Calculated properties

tetragonal Ca₂Eu₂In₂N (112) in I4₁/amd, no. 141 was studied in DFT-r2SCAN, where its surface energy γ equals 0.77 J m⁻².
Within the study of adsorption in HSE06 (starting from r2SCAN's structures), trigonal Ti₉C₂O₄ (10-10) in P-3c1, no. 165 is found to have a HSE06 ΔE_ads(H) of -1.146 eV.
orthorhombic Y₄IrCu₃ in Pmm2, no. 25 was studied in DFT-r2SCAN, where its average vacancy-set energy equals 1.51 eV.
half-Heusler LiZnAs (110) in F-43m, no. 216 was studied in DFT-r2SCAN, where its r2SCAN-calculated energy of nondissociative adsorption of H₂ equals -0.09 eV.
The (111) surface of ZrCdZn2 in P4/mmm was studied in DFT-r2SCAN, where its work function equals 3.90 eV.
Within r2SCAN+rVV10, the (010) surface of BaIrAs2 in Cmcm is found to have a work function of 4.32 eV.
Within DFT-r2SCAN, the (111) surface of B-Ta2O5 in C2/c is found to have an E_vac − E_VBM of 7.62 eV.
Within DFT-r2SCAN, tetragonal Ag₂CdIn₂S₅ (110) in I-42d, no. 122 is found to have a surface energy γ of 0.45 J m⁻².
Within r2SCAN+U, a neutral Ti vacancy defect in orthorhombic NaGdTi₂O₆ in Pmn2₁, no. 31 (titanium chemical potential at its upper limit) is found to have a ΔE_f of 13.66 eV.
Mo5Mn6Si8 in Pnma was studied in DFT-r2SCAN, where its E_form equals -0.40 eV per atom.
Within r2SCAN+U+rVV10, orthorhombic MnMoTeO₆ in P2₁2₁2, no. 18 is found to have an energy per unit area required to peel a layer from the bulk of 33.9 meV/Å² and an E_exf (no vdW term) of 15.29 meV/Å².
monoclinic ZnBeSi₂N₄ in Pc, no. 7 was studied in DFT-HSE06, where its calculated bandgap equals 6.04 eV.